Computed values

Crystal & Symmetry & Case & Theory & Result & measured \\
\hline
Nb₂Ni₃P₄ & C2/m & - & r2SCAN+rVV10 & net magnetization 0.00 μB/atom & - \\
CuMn₂Cr₂VS₈ & Imm2 & - & r2SCAN meta-GGA & net magnetization 1.14 μB/atom & - \\
Au₂MoS₄ & C2/m & - & r2SCAN+rVV10 & density ρ 7.22 g/cc; energy above the convex hull of competing phases 34 meV atom⁻¹; crystal binding energy relative to isolated atoms 4.15 eV/atom & - \\
Li₁₃Mn₄(PO₄)₃P₄ & I4̄2m & - & HSE06 hybrid DFT & max. atomic moment 4.22 μB; μ_0M_s 0.00 T; energy gain of the FM state over the most stable alternative spin configuration -336 meV per magnetic atom & - \\
Au3AlO4 & P-1 & - & r2SCAN meta-GGA & bulk modulus B 141 GPa & - \\
NiAs-type baria & P6₃/mmc & - & r2SCAN meta-GGA & density ρ 6.20 g/cc; energy above the convex hull of competing phases 15 meV atom⁻¹; crystal binding energy relative to isolated atoms 5.18 eV/atom & BaO (Fm-3m): density = 5.992 g/cm³, cohesive energy = 5.09 eV per atom (298 K, standard enthalpy of atomisation) \\
SF2 & P42/mnm & - & the RPA on formation and cohesion (on r2SCAN's orbitals) & ΔEf^RPA -0.48 eV/atom; RPA cohesive energy 1.88 eV/atom & - \\
calcium silicon nitride & I4̄2d & - & r2SCAN meta-GGA & net magnetization 0.00 μB/atom & - \\
Fe₃Ga₂Ge & P6/mmm & (202̄1)-oriented surface & r2SCAN meta-GGA & specific surface energy 1.71 J/m2 & - \\
SrGa₂BiAs & P2₁/m & - & HSE06 with spin-orbit coupling & bandgap calculated using HSE06 with SOC 0.08 eV; E_inv (HSE06, negative for inverted bands) -0.44 eV & - \\
WFeBi₂ & P3̄m1 & - & r2SCAN+rVV10 & net magnetization 0.00 μB/atom & - \\
Ba₂GeO₃ & R3̄m & - & r2SCAN meta-GGA & net magnetization 0.00 μB/atom & - \\
VO₂·H₂O & C2/c & - & r2SCAN+U & net magnetization 0.00 μB/atom & - \\
CeCrCoB₆ & Imm2 & - & r2SCAN meta-GGA & density ρ 6.43 g/cc; crystal binding energy relative to isolated atoms 6.01 eV/atom; density of states at the Fermi energy 0.467 per eV per atom & - \\
TaW₂N₅ & Pca2₁ & - & r2SCAN meta-GGA & average volume per atom 11.2 A^3/atom & - \\
Ca3Sc2O6 & R-3c & - & HSE06 hybrid DFT & net magnetization 0.00 μB/atom & - \\
Co₃RhSi₂ & Pmn2₁ & - & r2SCAN meta-GGA & max. atomic moment 1.58 μB; μ_0M_s 0.55 T; absolute spin polarisation at the Fermi level 55 %; energy gain of the FM state over the most stable alternative spin configuration 9 meV per magnetic atom & - \\
MnFeGeO4 & Pnma & - & r2SCAN+U+rVV10 & max. atomic moment 4.20 μB; μ_0M_s 0.00 T; energy gain of the FM state over the most stable alternative spin configuration -22 meV per magnetic atom & - \\
CaAs2Se4 & Pc & - & r2SCAN meta-GGA & density ρ 4.38 g/cc; energy above the convex hull of competing phases 53 meV atom⁻¹; crystal binding energy relative to isolated atoms 3.27 eV/atom & - \\
La₂Ru₃Ge & R3̄m & - & DFT (PBEsol) & bulk modulus B 145 GPa & - \\
PtGa₂ & P4/n & - & r2SCAN meta-GGA & density ρ 10.85 g/cc; energy above the convex hull of competing phases 68 meV atom⁻¹; crystal binding energy relative to isolated atoms 4.35 eV/atom; density of states at the Fermi energy 0.27 per eV per atom & - \\
RhPdSn & Pnma & - & r2SCAN meta-GGA & average volume per atom 16.2 A^3/atom & - \\
K₂Zn₃Po₄ & Ibam & no spin & r2SCAN meta-GGA & average volume per atom 34.3 A^3/atom & - \\
BiVO₃ & Cc & - & r2SCAN+U & energy gain of the most stable altermagnetic configuration over the lowest non-altermagnetic one -15.5 meV per magnetic atom & - \\